Calculated properties

1. zinc-blende CdSe in F-43m: HSE06@PBE calculated band gap 1.24 eV; vs observed: band gap = 1.7 eV (zincblende, 300 K)
2. FeSi-type osmium monosilicide in P213, no. 198: DFT (PBEsol) calculated band gap 0.48 eV; vs observed: band gap = 0.34 eV (cubic)
3. monoclinic NaOH in P21/m: DFT-LDA calculated band gap 2.83 eV
4. rhombohedral cesium tin triiodide in R-3m, no. 166: HSEsol calculated band gap 0.63 eV